Calculated properties

With r²SCAN, we obtain for Mo at infinite dilution in Ir2Co (Immm, no. 71) a solution energy of Mo of -0.84 eV, a ΔH_sol(Mo) at saturation of 0.61 eV and a relaxation volume of the Mo solute of 0.8 Å³.
Calculations on Mo at infinite dilution in GaZr3C2 (P63/mmc, no. 194) with r²SCAN yield a solution energy of Mo of 0.34 eV, a ΔH_sol(Mo) at saturation of 0.41 eV and a relaxation volume of the Mo solute of -8.7 Å³.
With r²SCAN, we obtain for Mo at infinite dilution in Hf5Sc3N8 (R-3m, no. 166) a solution energy of Mo of 0.66 eV, a ΔH_sol(Mo) at saturation of 0.81 eV and a relaxation volume of the Mo solute of -3.2 Å³.
Calculations on Mo at infinite dilution in Ti4N (Cmmm, no. 65) with r²SCAN yield a solution energy of Mo of 0.52 eV, a ΔH_sol(Mo) at saturation of 0.78 eV and a relaxation volume of the Mo solute of -1.9 Å³.
Calculations on Mo at infinite dilution in PtCo7 (Fm-3m, no. 225) with r²SCAN yield a solution energy of Mo of 0.90 eV, a ΔH_sol(Mo) at saturation of 1.13 eV and a relaxation volume of the Mo solute of 3.5 Å³.